Calculated properties

When TiCoCu2 [Pmmm] is calculated with DFT (PBE), the unit cell dimension a is 2.592 Å, the lattice parameter b is 3.940 Å, the lattice parameter c is 4.898 Å, the ρ is 7.762 g/cm^3, the mean nearest-neighbor separation is 2.403 Å and the smallest interatomic separation is 2.357 Å.